Si(001)-(2×1):H surface, band of the symmetric B-H stretch of BH2 bonded to Ge and Si (one mode per cell) at the reacting site after the step BH3(g) + H* → BH2* + H2(g) (at a surface Ge atom next to Si), cell area 2.4 nm²; rev-vdW-DF2 (remark: the product may have lower forms); harmonic frequency 2485 1/cm
SiO2 (amorphous, surface OH: 4.1 nm⁻²), band of the umbrella of CH3 bonded to N (4 modes per cell) at the reacting site after the step O-H* + SiMe2(NMe2)2 → O-SiMe(NMe2)2* + CH4, cell area 1.5 nm²; r2SCAN+rVV10 (remark: such values missed their lab check in r2SCAN+rVV10; one small patch, and a learned potential made the glass; the product may have lower forms); intensity-weighted average harmonic wavenumber 1442 1/cm; harmonic wavenumber ν̃ of the deuterated analogue (D instead of H) 1081 1/cm